DFT results

compound & functional & remark & result \\
\hline
a single Mn adatom on Rh(111) under 1.5% of biaxial compression & transition-state theory on RPBE with PBEsol's prefactor & not checked against measurements & rate per path of hopping in the easiest direction (25 °C) 3.7e+10 s⁻¹; rate per path of hopping in the easiest direction (100 °C) 8.3e+10 s⁻¹ \\
lone Nb ad-atom on Pt(111) & transition-state theory on PBEsol with r2SCAN+rVV10's prefactor & the same calculation in r2SCAN+rVV10 missed its lab check on barriers & rate per path of hopping in the easiest direction (25 °C) 1.4e+08 s⁻¹; rate per path of hopping in the easiest direction (100 °C) 1.1e+09 s⁻¹; rate per path of hopping in the easiest direction (250 °C) 1.2e+10 s⁻¹; rate per path of hopping in the easiest direction (400 °C) 4.4e+10 s⁻¹ \\
single Ti atom adsorbed on the Ru(0001) surface at a biaxial tensile strain of 1.5% & transition-state theory on RPBE with r2SCAN+rVV10's prefactor & not checked against measurements & rate per path of hopping in the easiest direction (25 °C) 4.4e+06 s⁻¹; rate per path of hopping in the easiest direction (100 °C) 7e+07 s⁻¹; rate per path of hopping in the easiest direction (250 °C) 1.6e+09 s⁻¹; rate per path of hopping in the easiest direction (400 °C) 9.4e+09 s⁻¹ \\
lone S ad-atom on Re(0001) & transition-state theory on RPBE with r2SCAN+rVV10's prefactor & the same calculation in r2SCAN+rVV10 missed its lab check on barriers & rate per path of hopping in the easiest direction (25 °C) 36000 s⁻¹; rate per path of hopping in the easiest direction (100 °C) 1.6e+06 s⁻¹; rate per path of hopping in the easiest direction (250 °C) 1.2e+08 s⁻¹; rate per path of hopping in the easiest direction (400 °C) 1.4e+09 s⁻¹ \\
a single Sb adatom on Fe(100) & transition-state theory on r2SCAN+rVV10 with RPBE's prefactor & this method missed its lab check on barriers & rate per path of hopping in the easiest direction (25 °C) 3.7e-09 s⁻¹; rate per path of hopping in the easiest direction (100 °C) 6e-05 s⁻¹; rate per path of hopping in the easiest direction (250 °C) 3.8 s⁻¹; rate per path of hopping in the easiest direction (400 °C) 1800 s⁻¹ \\
lone Ga ad-atom on Pd(111) & transition-state theory on r2SCAN+rVV10 with PBEsol's prefactor & this method missed its lab check on barriers; the slab's magnetism may be an artefact & rate per path of hopping in the easiest direction (25 °C) 2.5e+09 s⁻¹; rate per path of hopping in the easiest direction (100 °C) 9.9e+09 s⁻¹; rate per path of hopping in the easiest direction (250 °C) 4.8e+10 s⁻¹; rate per path of hopping in the easiest direction (400 °C) 1.2e+11 s⁻¹ \\
a single Ti adatom on Al(111) under 1.5% of biaxial compression & transition-state theory on RPBE with r2SCAN+rVV10's prefactor & not checked against measurements; only a scale, as the barrier is under 3 kT & rate per path of hopping in the easiest direction (250 °C) 1.8e+11 s⁻¹; rate per path of hopping in the easiest direction (400 °C) 3.3e+11 s⁻¹ \\
a single W adatom on Ti(0001) & transition-state theory on PBEsol & the same calculation in r2SCAN+rVV10 missed its lab check on barriers; the program warned about an electronic state; functionals disagree on its spin & rate per path of hopping in the easiest direction (25 °C) 1.4e+09 s⁻¹; rate per path of hopping in the easiest direction (100 °C) 5.6e+09 s⁻¹; rate per path of hopping in the easiest direction (250 °C) 2.8e+10 s⁻¹; rate per path of hopping in the easiest direction (400 °C) 6.8e+10 s⁻¹ \\
single Co adatom on Ta(110) with Ir in a quarter of its top layer & transition-state theory on RPBE with r2SCAN+rVV10's prefactor & not checked against measurements; the added element's arrangement is assumed & rate per path of hopping in the easiest direction (25 °C) 14 s⁻¹; rate per path of hopping in the easiest direction (100 °C) 2900 s⁻¹; rate per path of hopping in the easiest direction (250 °C) 1.3e+06 s⁻¹; rate per path of hopping in the easiest direction (400 °C) 3.8e+07 s⁻¹ \\
single W adatom on Cu(111) with Pb in a quarter of its top layer & transition-state theory on r2SCAN+rVV10 & not checked against measurements; the adatom is metastable, as it's lower once it enters or rearranges the surface; functionals disagree on its spin; the added element's arrangement is assumed & rate per path of hopping in the easiest direction (25 °C) 0.64 s⁻¹; rate per path of hopping in the easiest direction (100 °C) 220 s⁻¹; rate per path of hopping in the easiest direction (250 °C) 170000 s⁻¹; rate per path of hopping in the easiest direction (400 °C) 6.7e+06 s⁻¹ \\
Cu monomer on a monolayer of Ru strained pseudomorphically to W(110) & transition-state theory on RPBE with PBEsol's prefactor & not checked against measurements; the clean slab's structure differs between functionals; the added element's arrangement is assumed & rate per path of hopping in the easiest direction (25 °C) 34000 s⁻¹; rate per path of hopping in the easiest direction (100 °C) 1.4e+06 s⁻¹; rate per path of hopping in the easiest direction (250 °C) 1e+08 s⁻¹; rate per path of hopping in the easiest direction (400 °C) 1.1e+09 s⁻¹ \\
single Mn adatom on a WS2 monolayer & transition-state theory on rev-vdW-DF2 with r2SCAN+rVV10's prefactor & the same calculation in r2SCAN+rVV10 missed its lab check on barriers; assumes that the spin changes freely along the path; functionals disagree on its spin & rate per path of hopping in the easiest direction (25 °C) 4.7e+07 s⁻¹; rate per path of hopping in the easiest direction (100 °C) 4.4e+08 s⁻¹; rate per path of hopping in the easiest direction (250 °C) 5.6e+09 s⁻¹; rate per path of hopping in the easiest direction (400 °C) 2.3e+10 s⁻¹ \\
individual silver adatom on the surface of monolayer 1T-HfSe2 & transition-state theory on r2SCAN+rVV10 & this method missed its lab check on barriers; may depend on the cell and k-mesh & rate per path of hopping in the easiest direction (25 °C) 3.7e+08 s⁻¹; rate per path of hopping in the easiest direction (100 °C) 2e+09 s⁻¹; rate per path of hopping in the easiest direction (250 °C) 1.4e+10 s⁻¹; rate per path of hopping in the easiest direction (400 °C) 4e+10 s⁻¹ \\
individual Mg atom on an uncovered NiAl(110) substrate & transition-state theory on rev-vdW-DF2 with r2SCAN+rVV10's prefactor & the same calculation in r2SCAN+rVV10 missed its lab check on barriers & rate per path of hopping in the easiest direction (25 °C) 7e+08 s⁻¹; rate per path of hopping in the easiest direction (100 °C) 4.9e+09 s⁻¹; rate per path of hopping in the easiest direction (250 °C) 4.5e+10 s⁻¹; rate per path of hopping in the easiest direction (400 °C) 1.5e+11 s⁻¹ \\
Pd/β-Mo2N(001) (single adatom, clean surface) & transition-state theory on rev-vdW-DF2 & the same calculation in r2SCAN+rVV10 missed its lab check on barriers & rate per path of hopping in the easiest direction (25 °C) 1.7e-10 s⁻¹; rate per path of hopping in the easiest direction (100 °C) 5.1e-06 s⁻¹; rate per path of hopping in the easiest direction (250 °C) 0.63 s⁻¹; rate per path of hopping in the easiest direction (400 °C) 420 s⁻¹ \\
lone Rh ad-atom on Au(111) & transition-state theory on r2SCAN+rVV10 & this method missed its lab check on barriers; functionals disagree on its spin & rate per path of hopping in the easiest direction (25 °C) 4.1e+10 s⁻¹; rate per path of hopping in the easiest direction (100 °C) 9.4e+10 s⁻¹ \\
single Pt atom adsorbed on the Mo(110) surface at a biaxial tensile strain of 3% & transition-state theory on r2SCAN+rVV10 & not checked against measurements & rate per path of hopping in the easiest direction (25 °C) 410 s⁻¹; rate per path of hopping in the easiest direction (100 °C) 31000 s⁻¹; rate per path of hopping in the easiest direction (250 °C) 4.3e+06 s⁻¹; rate per path of hopping in the easiest direction (400 °C) 6.6e+07 s⁻¹ \\
single Fe adatom on a MoTe2 monolayer & transition-state theory on rev-vdW-DF2 with r2SCAN+rVV10's prefactor & the same calculation in r2SCAN+rVV10 missed its lab check on barriers; assumes that the spin changes freely along the path & rate per path of hopping in the easiest direction (25 °C) 0.20 s⁻¹; rate per path of hopping in the easiest direction (100 °C) 130 s⁻¹; rate per path of hopping in the easiest direction (250 °C) 220000 s⁻¹; rate per path of hopping in the easiest direction (400 °C) 1.3e+07 s⁻¹ \\
lone V ad-atom on Hf(0001) & transition-state theory on r2SCAN+rVV10 with PBEsol's prefactor & this method missed its lab check on barriers; the slab's magnetism may be an artefact; only a scale, as the barrier is under 3 kT & rate per path of hopping in the easiest direction (100 °C) 9.1e+10 s⁻¹; rate per path of hopping in the easiest direction (250 °C) 2.1e+11 s⁻¹; rate per path of hopping in the easiest direction (400 °C) 3.4e+11 s⁻¹ \\
single Ag adatom on the bare W termination of WC(0001) & transition-state theory on RPBE with r2SCAN+rVV10's prefactor & the same calculation in r2SCAN+rVV10 missed its lab check on barriers & rate per path of hopping in the easiest direction (25 °C) 1.8e+10 s⁻¹; rate per path of hopping in the easiest direction (100 °C) 4.3e+10 s⁻¹ \\
a single B adatom on bare CoSi2(111), ending in a Si-Co-Si trilayer & transition-state theory on r2SCAN+rVV10 & this method missed its lab check on barriers; it lies within the top layers, so is no ordinary adatom & rate per path of hopping in the easiest direction (25 °C) 3.4e-08 s⁻¹; rate per path of hopping in the easiest direction (100 °C) 0.00040 s⁻¹; rate per path of hopping in the easiest direction (250 °C) 18 s⁻¹; rate per path of hopping in the easiest direction (400 °C) 6700 s⁻¹ \\
individual rhenium adatom on the surface of monolayer 1T-ZrS2 & transition-state theory on HSE06//r2SCAN+rVV10 & the same calculation in r2SCAN+rVV10 missed its lab check on barriers; the prefactor is assumed, and may be tenfold off & rate per path of hopping in the easiest direction (25 °C) 0.32 s⁻¹; rate per path of hopping in the easiest direction (100 °C) 190 s⁻¹; rate per path of hopping in the easiest direction (250 °C) 290000 s⁻¹; rate per path of hopping in the easiest direction (400 °C) 1.8e+07 s⁻¹ \\
lone Ag ad-atom on Os(0001) & transition-state theory on r2SCAN+rVV10 & this method missed its lab check on barriers; only a scale, as the barrier is under 3 kT & rate per path of hopping in the easiest direction (100 °C) 7.9e+10 s⁻¹; rate per path of hopping in the easiest direction (250 °C) 1.7e+11 s⁻¹; rate per path of hopping in the easiest direction (400 °C) 2.6e+11 s⁻¹ \\
lone Y ad-atom on Ni(100) & transition-state theory on r2SCAN+rVV10 with RPBE's prefactor & this method missed its lab check on barriers & rate per path of hopping in the easiest direction (25 °C) 1.9e+08 s⁻¹; rate per path of hopping in the easiest direction (100 °C) 1.2e+09 s⁻¹; rate per path of hopping in the easiest direction (250 °C) 9e+09 s⁻¹; rate per path of hopping in the easiest direction (400 °C) 2.8e+10 s⁻¹ \\